With DFT-PBEsol, we obtain for FePt₃ [P4/mmm, tetragonal] (at a pressure of 6 GPa) an average DOS within approximately ±0.4 eV of the Fermi level of 0.886 states/eV per atom and a maximum local spin moment of 3.270 Bohr magnetons. Experiment gives FePt3 (Cu3Au type, Pm-3m) at ambient pressure an ordered moment of 3.3 μB (for Fe, atomically ordered, neutron diffraction).

With DFT (r2SCAN), we obtain for BaCaTi₂O₆ [P4/mmm, tetragonal] (+1% [110] uniaxial strain) a mean ε_trans of -0.230 %.

Calculations on Ti5C2N3 [I4/mmm] with DFT-PBE yield an average DOS within approximately ±0.2 eV of the Fermi level of 0.353 states/eV per atom.

Calculations on antimony selenide (Sb₂Se₃) [Pnma, orthorhombic] (+3% [010] uniaxial strain) with PET-MAD-S 1.6+D3(BJ) (machine-learned potential) yield an E_strain of 4.041 meV atom⁻¹ and a stress along the uniaxial loading direction (positive for tension) of 1.530 GPa.

Calculations on ordered Mg₀.₈Cd₀.₂S [I-4m2, tetragonal] with DFT-PBE yield an electron effective mass of 0.26 m_0.

Calculations on CsYSn₂O₆ [I-42m, tetragonal] with DFT-PBE yield an electron effective mass of 0.22 m_0.

With PBE0@PBE, we obtain for an ultrathin sheet of boron nitride (BN) a calculated bandgap of 6.34 eV.

With DFT-PBEsol, we obtain for CrTiTaN3 [P-3m1] a theoretical density of 9.440 g/cm^3, an average nearest-neighbour interatomic distance of 2.096 angstrom, a lattice constant a of 3.016 angstrom, a length of lattice vector c of 14.42 angstrom and an avg. NN distance at the Ta site (6 neighbors) of 2.160 angstrom.

Calculations on ordered Sn₀.₅Ge₀.₂₅Si₀.₂₅ [Pmm2, orthorhombic] with DFT (LDA) (remark: without LO-TO splitting) yield a highest Γ-point phonon frequency of 347 cm-1.

Calculations on Ba₂Sr₂MoRuO₈ [Amm2, orthorhombic] (+2% isotropic strain within the (001) plane) with hybrid DFT (HSE06) yield a calculated bandgap of 0.89 eV.

Calculations on an ultrathin sheet of tin monoxide (SnO) with DFT-PBE yield a CBM depth below vacuum of 2.36 eV.

With DFT-PBE, we obtain for BC₂N [Pmm2, orthorhombic] (+1.5% [010] uniaxial strain) a first-shell C bond distance (max.) of 1.603 angstrom and a mean ε_trans of -0.112 %.